Calculated properties

When the (010) surface of TiAl2 in Cmmm (6.1 Å film) is calculated with r2SCAN meta-GGA (remark: doubtful: the k-mesh, or the interpolation on it, may be too coarse), the average DOS within approximately ±0.2 eV of the Fermi level is 0.381 states/eV per atom.
When a sheet of Bi3SbSe2Te4 in No. 8 (1 layer) is calculated with PBEsol+D3(BJ), the computed smallest valence-to-conduction band gap at the same k-point is 1.082 eV.
We ran DFT (PBEsol) on a Nb-on-Ti substitution in TiTaAlC (titanium tantalum aluminum carbide) in No. 164 (25% Nb) and found that its average DOS within approximately ±0.4 eV of the Fermi level is 0.327 states/eV per atom.
When Ni4AgCuIn2 in Pm is calculated with r2SCAN meta-GGA, the volume is 14 Å^3/atom.
When a sheet of ZrPtS2Se2 is calculated with WC (remark: doubtful), the IP is 5.8 eV.
When the (1 1 0) facet of L21 Co2CrSi (4.0 Å film) is calculated with BLYP, the computed E_g is 0.0 eV.
We ran SevenNet-l3i5 (machine-learned potential) on the (0001) surface of AgMg3 in P63/mmc (12.2 Å film) and found that its surface energy per unit area is 0.5 J m⁻².
When the (010) surface of SnGeSiN4 in P21/m (4.7 Å film) is calculated with HSE06@PBE, the E_vac − E_CBM is 5.5 eV.
We ran MACE-MPA-0 (machine-learned potential) on MgAlPO5 in No. 14 and found that its volume is 13 Å^3/atom.
We ran r2SCAN meta-GGA on the (11-20) facet of InGaAlAs3 (indium gallium aluminum arsenide) in No. 156 (4.1 Å film) and found that its E_vac − E_CBM is 3.6 eV.
When Sr4Nb2TiPbO12 in No. 123 is calculated with MACE-MPA-0 (machine-learned potential), the formation energy from the elements is -2.7 eV atom⁻¹.
When CuPt-ordered In0.5Ga0.5P in No. 160 is calculated with DFT (PBEsol), the computed E_g is 0.4 eV. As measured, it has a band gap of 1.8 eV (CuPt-ordered, 298 K, approximate, spontaneously ordered sample).
When the (1 0 0) facet of In3P2As in No. 119 (4.3 Å film) is calculated with HSE06@PBE, the E_vac − E_CBM is 3.3 eV.
When the (1 0 0) facet of hafnium(IV) oxide in No. 137 (5.3 Å film) is calculated with SevenNet-l3i5 (machine-learned potential), the surface energy per unit area is 1.7 J m⁻².
We ran DFT (PBE) on the (1 1 0) facet of rocksalt scandium(III) nitride (9.6 Å film) and found that its mean NN distance is 2.120 Å, its vertical distance between the film's topmost and bottommost nuclei is 7.745 Å and its minimum interatomic distance is 2.094 Å.
We ran DFT (PBE) on a neutral As-on-P antisite in Al2PAs in R3m (28-atom cell) and found that its mean radial shift ⟨Δr⟩ of the defect's first neighbours (negative if inward) is 0.066 Å and its maximum host-atom displacement Δr_max is 0.068 Å.
We ran PBE+D3 on the (1 1 0) facet of thortveitite-type cadmium diarsenate (16.7 Å film) and found that its IP is 7.2 eV.
When the (0 0 1) facet of W2MoSi6 (tungsten molybdenum silicide) in No. 21 (19.8 Å film) is calculated with DFT (PBE) (remark: doubtful: it includes the strain energy of another functional's geometry), the surface energy per unit area is 2.0 J m⁻².
We ran DFT (PBE) on the (11-20) facet of Ga5N2P2As in No. 160 (5.4 Å film) (remark: doubtful: it includes the strain energy of another functional's geometry) and found that its surface energy per unit area is 0.5 J m⁻².
When a sheet of 3R-gallium monoselenide (1 layer) is calculated with r2SCAN meta-GGA, the E_vac − E_CBM is 3.6 eV. As measured, GaSe (phase not stated) has an electron affinity of 3.35 eV.
When the (0 1 0) facet of gamma-YPS in No. 14 (5.4 Å film) is calculated with DFT (PBEsol), the E_vac − E_CBM is 2.5 eV.
When TiMoN (titanium molybdenum nitride) in No. 109 is calculated with DFT-LDA, the average DOS within approximately ±0.4 eV of the Fermi level is 0.744 states/eV per atom.
We ran PET-OMat-S (machine-learned potential) on Ca2Y2CAs2 in No. 187 and found that its G_VRH is 25.05 GPa, its polycrystalline Young's modulus (Hill) is 65.49 GPa, its stiffness matrix element C11 is 89.12 GPa, its stiffness matrix element C12 is 54.28 GPa, its stiffness matrix element C13 is 26.45 GPa and its stiffness matrix element C33 is 117.5 GPa.
When Cd substituting for Y (site 3 of 4) in YInN2 in Imm2 (1 in 8) is calculated with r²SCAN+D3(BJ)-ATM, the maximum local spin moment is 0.140 μB.
We ran DFT-LDA on a (110) film of hafnium(IV) carbide (about 10 Å thick, with B for the outermost C) and found that its E_vac − E_F is 4.4 eV.
We ran r2SCAN meta-GGA on a Ga-on-Si substitution in 3R-calcium disilicide (under -1.2% of biaxial strain in the (0001) plane, 1 in 32) and found that its energy of substitution is 0.1 eV.
When the (0 0 1) facet of argentic oxide in No. 88 (11.5 Å film) is calculated with LAK, the IP is 6.1 eV.
When a sheet of PbSnO2 (lead tin oxide) in No. 129 (2 layers) is calculated with r²SCAN+rVV10, the IP is 3.5 eV.
When InGaB2N4 in No. 6 is calculated with SevenNet-l3i5 (machine-learned potential), the highest Γ-point phonon frequency of the simulation cell is 1053 1/cm.
When a neutral Ge vacancy in zincblende Si0.5Ge0.5 (54-atom cell, Ge-rich) is calculated with DFT (PBE) (remark: doubtful), the energy of formation is 2.9 eV.
When the (1 1 1) facet of L12 lanthanum tristannide in No. 221 (13.7 Å film) is calculated with DFT (PBEsol), the surface energy per unit area is 0.7 J m⁻².
When a neutral Se-on-Te antisite (site 5 of 5) in a sheet of Bi3Sb3Se4Te5 (30-atom cell) is calculated with LAK (remark: doubtful), the E_vac − E_CBM is 4.1 eV.